Simulation summary

formula	space group	system	theory	remark	result
Cs5FeO3I	Amm2	-	DFT (PBE)	-	cell volume per atom 38.0 Å^3/atom
Rb$_{2}$AgCuF$_{6}$	Fm$\bar{3}$m	-	hybrid DFT (HSE06)	-	cell volume per atom 15.9 Å^3/atom
RbFe$_{2}$Se$_{3}$	Cmcm	-	DFT (r2SCAN)	-	calculated band gap E$_{g}$ 1.26 eV
CsFeCu3As2	P21/m	-	r2SCAN+rVV10	-	E$_{f}$ -0.21 eV/atom
Sr$_{3}$Ga$_{2}$P$_{4}$	C2/c	gap: HSE06, wavelength: 589, thickness: 500	r2SCAN+rVV10 with independent particles and HSE06's gap, where absorption reaches 1 per μm	by direct transitions alone, 0.54 eV above the indirect gap	threshold energy hν for an absorption coefficient of 1 per micron 2.30 eV
Y2NiIr6	R-3m	-	DFT (r2SCAN)	-	calculated band gap E$_{g}$ 0.00 eV
La3Nb2N6	I4/mmm	-	DFT (r2SCAN)	-	net magnetization 0.00 Bohr magnetons per atom
Mn3VO6	C2	-	r2SCAN+U	-	E$_{f}$ -2.11 eV/atom
ordered AgTe$_{0.5}$S$_{1.5}$	P6$_{3}$cm	-	r2SCAN+rVV10	-	calculated band gap E$_{g}$ 1.25 eV
Na2BaVTe4	P-421c	-	DFT (r2SCAN)	-	calculated band gap E$_{g}$ 0.00 eV
Fe$_{2}$SiO$_{5}$	I4$_{1}$/amd	-	r2SCAN+U	-	theoretical density 4.04 g cm⁻³; energy above the convex hull of competing phases 54 meV/atom
Ca$_{2}$Ni$_{3}$Mn$_{2}$O$_{12}$	P$\bar{1}$	-	r2SCAN+U	-	E$_{f}$ -1.70 eV/atom